Compound  Symmetry  Case  Theory  Result
ordered Y2Se0.5S2.5  No. 12  -  r2SCAN  volumetric mass density 3.75 g cm⁻³; E_hull (compound itself excluded from the hull) 86 meV per atom; cohesive energy E_c 5.67 eV/atom
ordered Rb1.5Na0.5Te  No. 31  start: r²SCAN, carriers: holes  G0W0@r2SCAN, with spin-orbit coupling where it matters, averaged at 300 K, over all directions  G₀W₀ mean hole effective mass m_h* 4.52 m₀
Hf2O  P-31m  -  r2SCAN  shear modulus G 111 GPa; Young's modulus (Y) 278 GPa
AlCNSi  No. 29  -  HSE06  volume per atom 10.3 Å^3/atom